Computed values

When an O atom (bonded to 1 In, 1 Ga and 1 Zn; 3.05 Å from the defect) at an O vacancy with one H 6.0 Å away (charge -1; as H on metal; the missing O was bonded to 1 In and 2 Ga; the metals nearest to the vacant site are In at 2.0 Å, Zn at 2.3 Å, Ga at 2.5 Å, Ga at 3.0 Å and In at 3.1 Å) in amorphous In-Ga-Zn oxide (In:Ga:Zn = 2:3:1) is calculated with HSE06 on r²SCAN geometries (remark: such values missed their lab check; a learned potential made the glass; it may ionize in a larger cell; metals trap two of the electrons, and in HSE06 such forms are almost never as stable as charge +1), the oxygen-17 quadrupolar coupling C_Q is 4.43 MHz.